Computed values

Li4Cu2GaGe (space group P-4m2, no. 115) by r²SCAN -> colour CIELAB (L*) 93, colour CIELAB (a*) -11, colour CIELAB (b*) 45, colour CIELAB (C*) 46